Simulation summary

Compound & Method & Work of separation W$_{sep}$ [J m-2] & Minimum distance across the interface d$_{min}$ [angstrom] & Dipole-induced potential shift at the interface [eV] \\
\hline
Fm$\bar{3}$m LiF(100) on P$\bar{3}$m1 CaZn$_{2}$P$_{2}$(10$\bar{1}$1), coincidence cell 2 & r²SCAN+rVV10 & 0.327 & 2.43 & -0.739 \\